First-principles data

compound	space group	theory	remark	result
NaGaSn2Cl6	R3	r²SCAN+rVV10 shifted to the HSE06 gap	-	refractive index perpendicular to the c axis at 589 nm 2.09; refractive index nc at 589 nm 2.06
C20H30N4O10	P-1	r²SCAN+rVV10 shifted to the HSE06 gap	-	photon energy hν at the 1 per micron onset of direct absorption 4.56 eV; calculated absorption onset relative to the band gap 0.03 eV; photon energy hν at the 10 per micron onset of direct absorption 4.58 eV; linear absorption coefficient (direct transitions, 589 nm) 0.00 per μm; ideal solar cell efficiency for a 0.5 μm thick absorber with direct absorption only 0.0 %
YVMnGe2	I-4m2	DFT-r2SCAN	-	CIE L* 75; CIELAB a* -3; color parameter b* 5; chroma in the CIE L*a*b* colour space 5
C16H14N2O4S	P-1	r²SCAN+rVV10	-	electron effective mass along [1−10] 5.7 m_e; electron effective mass in a direction tilted 19 degrees from the perpendicular to the ab plane 45 m_e
BaHfSe3	P63/mmc	r²SCAN+rVV10	-	ε2 at 3 eV excluding the intraband (Drude) term 7.5; ε2 at 5 eV excluding the intraband (Drude) term 9.3
UNi4Al	F-43m	DFT-r2SCAN	-	absorption cross section per particle volume (C_abs/V) for a small sphere immersed in water, 400 to 700 nm 11 μm²/μm³; absorption cross section per particle volume (C_abs/V) for a small sphere immersed in water, 700 to 1350 nm 4.1 μm²/μm³
Cs2ZnGe2O6	C2221	DFT-r2SCAN	-	c-axis hole effective mass 5.6 m_e; m*h,a 10 m_e; b-axis hole effective mass 22 m_e
wurtzite ZnS	P63mc	r²SCAN with spin–orbit coupling	-	split-off energy Δso 0.055 eV; SOC-induced valence-band spin splitting 0.00 meV; spin-orbit-induced spin splitting in the conduction band 0.00 meV
Er2Fe17C3	R-3m	DFT-r2SCAN	metallic, and in good metals electrons carry most of the heat	K/μ 1.89; vl 5.74 km s⁻¹; sound velocity vT (shear mode) 3.20 km s⁻¹; mean sound speed 3.56 km s⁻¹; Debye temperature (ΘD) 458 K; κph,min 1.3 W m-1 K-1
Sr2MgAu4Si3	P-4m2	DFT-r2SCAN	-	absorption cross section per particle volume (C_abs/V) for a small sphere immersed in water, 400 to 700 nm 20 μm²/μm³; absorption cross section per particle volume (C_abs/V) for a small sphere immersed in water, 700 to 1350 nm 7.9 μm²/μm³
Cs2CaMnI6	P-3m1	r²SCAN+U+rVV10	-	hole effective mass in the ab plane 0.93 m_e; c-axis hole effective mass 15 m_e
CsKLiCl3	Cmcm	r²SCAN+rVV10	-	CBM effective mass 0.47 m_e